First-principles data

Si<sub>2</sub>Te<sub>3</sub>, 2D sheet / DFT (r2SCAN) / average DOS within approximately ±0.4 eV of the Fermi level: 0.334 states/eV per atom
TiAl<sub>2</sub> (I4<sub>1</sub>/amd), titanium-site nickel (Ni<sub>Ti</sub>), 1 in 8 / DFT (r2SCAN) / substitutional energy: 1.04 eV
MoSn5 (I4/mcm), (100) surface, 7.1 Å film / DFT (r2SCAN) / average nearest-neighbor distance: 2.825 Å / extent of the slab's atomic coordinates along the surface normal: 6.018 Å / shortest nearest-neighbor distance: 2.803 Å
BaRhAg2In4 (R-3m) / PET-OMat-S (machine-learned potential) (remark: without LO-TO splitting) / top zone-centre optical mode: 139 cm-1
VNbMo<sub>2</sub>O<sub>10</sub> (P4mm), neutral oxygen vacancy (Vac<sub>O</sub>) (next to 1 Mo and 1 V), 28-atom cell / HISS / total magnetic moment per cell: 4 Bohr magnetons / maximum local spin moment: 1.504 Bohr magnetons
Ti<sub>3</sub>WSi<sub>8</sub> (C222), silicon-site indium (In<sub>Si</sub>) (next to 9 Si, 4 Ti and 1 W), 1 in 16 / HSE03+SOC / average DOS within approximately ±0.4 eV of the Fermi level: 0.267 states/eV per atom
NbMoCo<sub>6</sub> (Pmm2), molybdenum-site iron (Fe<sub>Mo</sub>), 1 in 4 / DFT (PBEsol) / substitutional energy: 0.93 eV
Cd<sub>2</sub>HgSSe<sub>2</sub>(100) (Cmc2<sub>1</sub>), 12.8 Å film / hybrid DFT (HSE06) / electron affinity (EA): 4.36 eV